## In7PAs5Sb [R3m]
PET-OMat-S (machine-learned potential) results
remark: metallic, and in good metals electrons carry most of the heat; the lattice part leaves out scattering by electrons, so may be too high
lowest optical phonon at the zone centre (negative if imaginary): 21.96 cm⁻¹
mean lattice thermal conductivity at 300 K: 7.410 W/(m K)
lattice thermal conductivity across the c axis at 300 K: 7.874 W/(m K)
lattice thermal conductivity along the c axis at 300 K: 6.482 W/(m K)
mean lattice thermal conductivity at 300 K with a single isotope of each element: 7.421 W/(m K)

## CaCd4Zn2 [I4/mmm]
GGA-PBEsol results
lowest optical phonon at the zone centre (negative if imaginary): 44.96 cm⁻¹
resistivity from phonons at 300 K (in the basal plane): 14.80 μΩ cm
resistivity from phonons at 300 K (along c): 13.15 μΩ cm
electron-phonon coupling constant λ: 0.392
electrons' mean free path at 300 K: 11.04 nm

## Ca3Sc2O7 [I4/mmm]
GGA-PBEsol results
lowest optical phonon at the zone centre (negative if imaginary): -132.7 cm⁻¹

## Pb2GeSiO8 [C2/m], at the lattice parameters of Sn2GeSiO8
r²SCAN results
remark: doubtful: a control may not isolate what it is meant to, or may not be quite as described
lowest optical phonon at the zone centre (negative if imaginary): 69.95 cm⁻¹
mean electronic relative permittivity: 4.848

## HfPdAgCd [F-43m]
HSE results
lowest optical phonon at the zone centre (negative if imaginary): 94.57 cm⁻¹

## copper molybdate-III
PET-OMat-S (machine-learned potential) results
remark: not the ground state
lowest optical phonon at the zone centre (negative if imaginary): 94.74 cm⁻¹

## YGaO2S [P4mm]
HSE results
lowest optical phonon at the zone centre (negative if imaginary): 163.1 cm⁻¹

## CaMg2Ga4 [I4/mmm]
PET-MAD-S 1.6 (machine-learned potential) results
lowest optical phonon at the zone centre (negative if imaginary): -52.66 cm⁻¹